Computed values

Task: estimate the DFT (PBEsol) result for Ag3Mg4 (I4/mmm).
Answer: formation energy per atom -0.22 eV atom⁻¹

Task: estimate the HSEsol result for Ga2Cr2SeS5 (Cm) (spin-restricted).
Answer: calculated E_gap 0.00 eV

Q: What does r2SCAN meta-GGA give for AsInPbCl6 (P312) (fixed ScInPbCl6 cell)?
A: The calculated E_g^dir is 2.210 eV.

In the lab, Cu2HgGeTe4 (stannite, I-42m) shows a density of 6.783 g/cm³ (300 K, X-ray).
Q: What does r2SCAN meta-GGA give for Cu2HgGeTe4 (Fmm2)?
A: The length of lattice vector a is 8.748 angstrom, the cell length b is 8.752 angstrom, the lattice constant c is 11.99 angstrom, the density is 6.590 g/cm3 and the average distance from each atom to its closest neighbor is 2.613 angstrom.

Q: What does rev-vdW-DF2 give for Sc4LiAg3 (P4/mmm)?
A: The electronic DOS in a window of about ±0.2 eV centered on the Fermi energy is 0.934 states/eV per atom.

Q: What does PET-MAD-S 1.6 (machine-learned potential) give for WMoO6 (P4mm) (-2% equibiaxial strain in (001))?
A: The volume is 13.9 Å3/atom.

Task: estimate the vdW-DF-cx result for AlWO4 (Cmmm) (uniaxial strain ∥ [010]: +0.75%).
Answer: electronic DOS in a window of about ±0.2 eV centered on the Fermi energy 0.221 states/eV per atom

Q: What does HSE06 hybrid DFT give for Sn2Mn2LaN (Cmmm)?
A: The calculated E_gap is 0.00 eV.